Calculated properties

formula & symmetry & case & functional & result \\
\hline
YIrZn & P-62m & - & r2SCAN meta-GGA & absorption of a small sphere in water (400 to 700 nm) 14 μm²/μm³; absorption of a small sphere in water (700 to 1350 nm) 3.8 μm²/μm³ \\
BaAgAl2 & R-3m & - & r2SCAN meta-GGA & interband ε2 (3 eV) 10; interband ε2 (5 eV) 4.8 \\
Y8GaSe4S3 & R-3m & - & r2SCAN meta-GGA & states at the Fermi level per eV per atom of its element (Y 4d) 0.41; states at the Fermi level per eV per atom of its element (Ga 4s) 0.002; states at the Fermi level per eV per atom of its element (Ga 4p) 0.14; states at the Fermi level per eV per atom of its element (Se 4p) 0.058; states at the Fermi level per eV per atom of its element (S 3p) 0.037 \\
YScPt2Sb2 & Pm & 121Sb Mössbauer spectrum & r2SCAN meta-GGA & mean isomer shift against InSb 1.72 mm/s \\
MgHfCu2 & Fm-3m & - & r2SCAN meta-GGA & states at the Fermi level 0.40 per eV per atom \\
Ti5MoSn2 & I4/mmm & - & r2SCAN meta-GGA & states at Fermi level with spin-orbit coupling 0.79 per eV per atom \\
La4Au3Sb8 & P-4m2 & - & r2SCAN+rVV10 & states at the Fermi level 0.30 per eV per atom \\
La4Ru3C5 & C2/m & - & r2SCAN meta-GGA & energy of formation -0.27 eV per atom \\
SrCaAgSb & F-43m & - & r2SCAN+rVV10 & volume 28.5 Å³ per atom \\
Li5SbS4 & Immm & - & r2SCAN meta-GGA & mean Bader charge (Li) 0.89 e; mean Bader charge (Sb) 1.27 e; mean Bader charge (S) -1.42 e \\
Cs3Ca2Br4Cl3 & Immm & - & r2SCAN+rVV10 & distance to the next valence band 0.00 eV \\
Na3Ce2ThTe6 & C2/m & - & r2SCAN+rVV10 & nearest neighbours (Th–Te) 3.15 Å; nearest neighbours (Ce–Te) 3.21 Å; nearest neighbours (Na–Te) 3.21 Å \\
Pa2Np2S7 & Cm & - & r2SCAN meta-GGA & electrons per atom (filled shells, Pa 6d) 2.4; electrons per atom (filled shells, Pa 5f) 1.7; band centre from the valence band top (filled shells, Pa 5f) -1.59 eV; electrons per atom (filled shells, Np 6d) 2.0; electrons per atom (filled shells, Np 5f) 4.2; band centre from the valence band top (filled shells, Np 5f) -0.78 eV \\
Rb2CaSnO4 & I-4 & - & HSE06 hybrid DFT & calculated least direct gap 4.32 eV; calculated band gap with spin-orbit coupling 4.31 eV; calculated least direct gap with spin-orbit coupling 4.31 eV \\
Fe2CoPtN & P4/mmm & - & r2SCAN meta-GGA & interband ε2 (3 eV) 15; interband ε2 (5 eV) 12 \\
NiRh3Pt4 & I4/mmm & - & r2SCAN meta-GGA & log moment slope with log volume 3.29; hydrostatic bulk modulus 250 GPa \\
ZrFe4Zn8 & I4/mmm & - & r2SCAN meta-GGA & reflectance (450 nm) 54 %; reflectance (550 nm) 53 %; reflectance (633 nm) 54 %; reflectance (650 nm) 54 % \\
Na2CuF5 & Imm2 & - & r2SCAN meta-GGA & distance to the next valence band of its spin 0.67 eV \\
CsBiHg2S4 & I222 & - & r2SCAN shifted to the HSE06 gap with spin–orbit coupling & refractive index at 589 nm (along a) 3.49; refractive index at 589 nm (along b) 3.01; refractive index at 589 nm (along c) 2.80 \\
Ta3Cr & Immm & - & r2SCAN meta-GGA & resistivity times mean free path along worst axis 11.8 ×10⁻¹⁶ Ω m² \\
MgFe3Rh4 & Pmmm & - & r2SCAN meta-GGA & states at the Fermi level per eV per atom of its element (Fe 3d) 0.46; states at the Fermi level per eV per atom of its element (Rh 4d) 0.11 \\
NbBi2 & C2/m & - & r2SCAN+rVV10 & states at the Fermi level 0.18 per eV per atom \\
Rb2LuSi4O10F & P21/m & - & r2SCAN meta-GGA & nearest neighbours (Si–O) 1.58 Å; nearest neighbours (Lu–F) 2.16 Å; nearest neighbours (Rb–O) 2.90 Å \\
β-Gd2B4O9 & - & - & r2SCAN meta-GGA & shear modulus 87.0 GPa; Young's modulus 221 GPa; Poisson ratio 0.27; density 5.87 g/cm³; hydrostatic bulk modulus 154 GPa; universal anisotropy index 0.55 \\
Ga2BiP & I-42d & - & r2SCAN+rVV10 & energy of formation -0.20 eV per atom \\
Ba7HfN6 & Pbcn & - & r2SCAN meta-GGA & electrons per atom (filled shells, Ba 5p) 5.9; band centre from the valence band top (filled shells, Ba 5p) -12.54 eV; electrons per atom (filled shells, Hf 5d) 2.6; band centre from the valence band top (filled shells, Hf 5d) -1.94 eV; electrons per atom (filled shells, N 2p) 4.6; band centre from the valence band top (filled shells, N 2p) -0.94 eV \\
orthorhombic As2O5 & - & - & HSE06 hybrid DFT & calculated band gap 3.77 eV \\
K4Ru2OBr10 & I4/mmm & - & r2SCAN+rVV10 & electron density of states mass 15 m_e; effective density of conduction states at 300 K 1.4e+21 per cm³; distance to the next conduction band 0.00 eV; hole mass 2.6 m_e; hole density of states mass 5.1 m_e; effective density of valence states at 300 K 2.9e+20 per cm³ \\
Cs3AuSe & P2_1/m & - & r2SCAN+rVV10 & field gradient Vzz (Se) 3.17 ×10²¹ V/m²; field gradient's asymmetry (Se) 0.55 \\
Cs4Rb2Zn2O5 & C2/m & - & r2SCAN meta-GGA & r2SCAN gap without the coupling 2.13 eV \\
NiCrO4 & C2/m & - & HSE06 hybrid DFT & calculated band gap 3.19 eV \\
RhPdAs & P4/nmm & - & r2SCAN meta-GGA & volume 15.5 Å³ per atom \\